[r2SCAN meta-GGA] low-density amorphous InGaZnO₄ (5.24 g/cm³), Zn atom (bonded to 4 O at 1.89 to 2.01 Å), defect-free quenched configuration #8 (remark: such values missed their lab check; a learned potential made the glass): ⁶⁷Zn NMR quadrupolar coupling parameter C_Q = 22.4 MHz, electric field gradient asymmetry parameter = 0.45